Calculated properties

Within DFT-HSE06, the calcium-carbon pair (Ca_{Hf}–C_{O}) in monoclinic HfO2 (charge -1, spin 1/2, on the O site with 3 Hf at a mean 2.08 Å, about C1 symmetry, nucleus: O with 4 Hf at 2.11 to 2.23 Å, 2.69 Å from the atom with the most spin) is found to have a principal component of A(¹⁷O) with the smallest absolute value of -3.99 MHz, a ¹⁷O A-tensor eigenvalue of intermediate magnitude of -4.12 MHz, a ¹⁷O A-tensor eigenvalue of largest magnitude of -9.90 MHz and a core spin-polarisation contribution to A_iso(¹⁷O) of 1.30 MHz.